LaBaNO [R3m] (biaxially strained by +1% in the (10-10) plane) was studied in DFT-HSE06, where its c lattice constant equals 19.22 Å, its calculated density equals 6.358 g/cm^3, its average nearest-neighbor distance ⟨d_NN⟩ equals 2.564 Å, its minimum first-shell coordination distance d_min of O equals 2.617 Å, its largest O–ligand distance in the first coordination shell equals 2.791 Å and its strain perpendicular to the (10-10) plane equals -0.913 %.

Within DFT-PBEsol, CrNb6 [C2/m] (+1% [100] uniaxial strain, lateral dimensions fixed) is found to have a theoretical E_g of 0.00 eV.

W3B2 [P4/mbm] was studied in HISS, where its DOS near E_F (about ±0.2 eV) equals 0.321 states/eV per atom, its G_VRH equals 222.4 GPa, its polycrystalline Young's modulus (Hill) equals 558.0 GPa, its elastic constant C11 equals 684.5 GPa, its elastic constant C12 equals 206.4 GPa and its elastic constant C13 equals 251.5 GPa.

Within DFT (LDA), Sn3Si2Ge [Imm2] (-1% biaxial strain in the (001) plane) (remark: doubtful: the gap is so narrow that the bands may be crossed or inverted) is found to have a theoretical E_g of 0.07 eV.

CuMn3N [P-4m2] was studied in MACE-MPA-0 (machine-learned potential) (remark: doubtful), where its maximum zone-centre phonon frequency ω_max of the modelled cell equals 645.3 cm^-1.

Within DFT-HSE06, Ba2RuBO6 [Fm-3m] (remark: not the ground state) is found to have a net magnetization of 0.30 μB per atom.

Within vdW-DF, InAuYLi [F-43m] is found to have a bulk modulus B_0 of 74 GPa.

Within DFT (LDA), AgYNa2I5Br [P1] is found to have a theoretical minimum direct energy gap of 2.871 eV.